Simulation summary

According to TPSS, cobalt platinum nitride (Co₃PtN) (#221) has an energy of formation of 0.0 eV per atom.
At the MS-PBEl level, intermetallic Fe₂In₃ (#164) (remark: doubtful: it includes the strain energy of another functional's geometry) shows an energy of formation of 0.1 eV per atom.
At the RPA@r2SCAN level, TiCr3 (Immm) shows an energy of formation of 0.0 eV per atom.
According to MS1, francium potassium yttrium iodide (Fr₂KYI₆) (#225) has an energy of formation of -1.7 eV per atom.
According to BLYP, ZrPt2 (I4/mmm) has an energy of formation of -1.1 eV per atom.
At the r2SCAN-L level, ZnHg3S3Te (Pmn21) (remark: doubtful: it includes the strain energy of another functional's geometry) shows an energy of formation of -0.3 eV per atom.
According to HSE06, Sn2Si3C4Ge (P3m1) has an energy of formation of 0.5 eV per atom.
At the PBEsol level, ordered Hf₀.₂₅Ti₀.₇₅N (#47) shows an energy of formation of -1.9 eV per atom.
According to r2SCAN+rVV10, Bi₄Sb₂S₃ (#164) has an energy of formation of -0.2 eV per atom.
At the PBEsol level, Zn2Cd3S2Te3 (Imm2) shows an energy of formation of -0.5 eV per atom.
According to r2SCAN, titanium niobium nitride (TiNb₂N) (#129) has an energy of formation of -0.9 eV per atom.
According to r2SCAN, Tl2PdHgF6 (C2/m) has an energy of formation of -1.7 eV per atom.
According to rVV10, Hg2At3Br (Cm) has an energy of formation of -0.4 eV per atom.
According to r2SCAN, SrPtH4 (Immm) has an energy of formation of -0.6 eV per atom.
According to r2SCAN, intermetallic TiVAl₆ (#123) has an energy of formation of -0.4 eV per atom.
At the HSE06 level, lead zinc selenide (PbZn₃Se₄) (#215) shows an energy of formation of -0.6 eV per atom.
According to SevenNet-0 (machine-learned potential), Ba₂Ag₅AsSe₅S (#8) has an energy of formation of -0.6 eV per atom.
At the PBEsol+D3(BJ) level, Cs₆OS₂ (#164) shows an energy of formation of -1.2 eV per atom.
At the r2SCAN level, YB₂C₂ (#127) shows an energy of formation of -0.6 eV per atom.
According to PET-OMat-S (machine-learned potential), GaAl4N2P3 (I-4m2) has an energy of formation of -0.7 eV per atom.
At the PET-OMAD-S (machine-learned potential) level, yttrium scandium gallium nitride (Y₃Sc₂GaN₆) (#65) shows an energy of formation of -1.5 eV per atom.
According to LDA, lanthanum carbide (LaC) (#139) has an energy of formation of 0.5 eV per atom.
At the PET-OMat-S (machine-learned potential) level, Cu₂ZnSiS₃Te (#8) shows an energy of formation of -0.4 eV per atom.
At the r2SCAN+SOC level, beryllium copper gallium selenide (BeCuGaSe₃) (#8) shows an energy of formation of -0.7 eV per atom.